Calculated properties

hexagonal AgScO2 [P63/mmc], +0.5% isotropic strain within the (0001) plane by DFT-PBEsol (remark: without LO-TO splitting) → highest optical phonon frequency at Γ 670 cm⁻¹
rhombohedral Y3LaCa3O9 [R3] by DFT-r2SCAN → crystallographic density D_x 4.456 g/cm^3, average nearest-neighbor distance 2.252 Å, lattice constant a 5.835 Å, lattice parameter c 25.40 Å, avg. 1NN shell distance (Ca site) 2.380 Å
rhombohedral RhPt3Ca2 [R-3m] by optB86b-vdW → density of states N(E) averaged over approximately E_F ± 0.2 eV 0.408 states/eV per atom
monoclinic Pt2Co3Fe [P2/m] by DFT-r2SCAN → ΔE_f -0.13 eV per atom
rhombohedral RhRb3F6 [R-3] by DFT-r2SCAN → c11 54.98 GPa, c12 35.24 GPa, c13 25.70 GPa, c33 44.98 GPa, c44 8.09 GPa, max. Γ phonon freq. (computed cell) 533.0 cm⁻¹
triclinic ordered Mg0.5Cd0.5AgScTe3 [P1] by DFT (LDA) (remark: doubtful) → electron band mass 0.89 m0
rhombohedral ordered In0.75Ga0.25Sb0.25As0.75 [R3m] by LC-ωPBE+SOC → computed band gap E_g 4.73 eV
orthorhombic WNb2Si6 [C222] by DFT-PBEsol → ΔE_f -0.58 eV per atom
rhombohedral In2GeS [R-3m] by DFT-HSE06 → lowest zone-center optical phonon frequency (negative if imaginary) 76.76 cm⁻¹
Zr3C2N [I4/mmm] by DFT-HSE06 → lowest zone-center optical phonon frequency (negative if imaginary) 190.0 cm⁻¹
Cu2MgSiSe2Te2 [C2] by mBEEF → reciprocal of the direction-averaged inverse hole effective mass 0.386 m0
AlPd2Ga [Cmcm], on the lattice of MgPd2Ga by DFT-r2SCAN → electrical resistivity at 300 K 21.2 uOhm cm
rhombohedral Cs2FCl [R-3m] by DFT-r2SCAN → V/N 34.1 Å³ per atom
NaAuCdSiS2Se2 [P1] by DFT-r2SCAN → reciprocal of the direction-averaged inverse hole effective mass 1.609 m0
cubic NiSi2 (nickel disilicide) [Fm-3m] by vdW-DF3-opt2 → density of states N(E) averaged over approximately E_F ± 0.2 eV 0.296 states/eV per atom, mean carrier speed at the Fermi energy 6.875 10⁵ m/s
tetragonal AgSnSb [P4/nmm] by DFT-HSE06 → ΔE_f 0.09 eV per atom